First-principles data

## low-density amorphous form of SiO₂, one CO2 molecule
rev-vdW-DF2 on r²SCAN+rVV10 geometries results
remark: not checked against measurements; the glass is a bond-switching model; in some cells what the saddle joins is unconfirmed, or a lower path may be missing, or the top is approximate, as no saddle converged, or one of the path's saddles is unconfirmed, so the barrier may be too low
activation energy for permeation, from the gas phase to the top of the easiest path through the glass (median of 5 cells): -0.16 eV
median migration energy E_m of 5 model cells (deepest site to the peak of the lowest-barrier path across the glass): 0.22 eV

## NTi (space group Fm3̄m), random distribution of nitrogen vacancies, 12.0 defects per 100 lattice sites, i.e. 24% of the N sublattice
r²SCAN on PBEsol geometries results
approximate Ti share of the projected DOS at the Fermi level: 94 %
approximate N share of the projected DOS at the Fermi level: 6 %